DFT results

Task: estimate the rev-vdW-DF2 result for tantalum disulfide (TaS2) (Pa-3, no. 205).
Answer: calculated band gap 0.00 eV

Q: What does PBEsol give for MnAg3Zn4 intermetallic (P4/mmm, no. 123)?
A: The calculated band gap is 0.00 eV.

Task: estimate the PBE0 result for the copper iridium tin selenide CuIrSnSe4 (Imma, no. 74).
Answer: calculated band gap 1.60 eV

Task: estimate the LDA (VWN) result for the lead magnesium tin selenide PbMgSn2Se4 (Cmmm, no. 65).
Answer: calculated band gap 0.00 eV